[PET-OMat-S (machine-learned potential)] Na3Hg (space group Fm-3m) (remark: without LO-TO splitting): highest phonon wavenumber at q = 0 (without LO–TO splitting) = 139 cm^-1
[PET-OMAD-S (machine-learned potential)] Mg2Sb (space group I4/mmm, No. 139) (remark: without LO-TO splitting): highest phonon wavenumber at q = 0 (without LO–TO splitting) = 263 cm^-1